{"compound": "rhombohedral Al13ScAs14", "space_group": "R3", "method": "r2SCAN+rVV10", "bulk elastic modulus [GPa]": 76}
{"compound": "ScZr23N32", "space_group": "Pm", "method": "r2SCAN", "bulk elastic modulus [GPa]": 204}
{"compound": "rhombohedral ErPr3O6", "space_group": "R-3", "method": "r2SCAN", "position of the hole polaron level relative to the valence band edge [eV]": 1.12, "self-trapping energy EST of a hole [eV]": 0.46}
{"compound": "rhombohedral Sn7CsSe14", "space_group": "R-3", "method": "r2SCAN+rVV10", "crystallographic density Dx [g/cm^3]": 4.32, "E_hull (compound itself excluded from the hull) [meV per atom]": 34, "crystal binding energy relative to isolated atoms [eV per atom]": 3.36, "DOS at EF [per eV per atom]": 0.23}
{"compound": "tetragonal NbNaSiSb(001) surface", "space_group": "P4/nmm", "method": "r2SCAN+rVV10", "E_vac − EF [eV]": 2.66}
{"compound": "tetragonal Y4Te5", "space_group": "I4/m", "method": "r2SCAN", "bulk elastic modulus [GPa]": 49}
{"compound": "rhombohedral Os2Re3Ta4Lu", "space_group": "R-3m", "method": "r2SCAN", "crystallographic density Dx [g/cm^3]": 18.53, "E_hull (compound itself excluded from the hull) [meV per atom]": 42, "crystal binding energy relative to isolated atoms [eV per atom]": 7.95, "DOS at EF [per eV per atom]": 0.19}
{"compound": "Ti22N29", "space_group": "C2/m", "method": "r2SCAN", "elastic shear modulus [GPa]": 144, "Young's modulus E [GPa]": 359}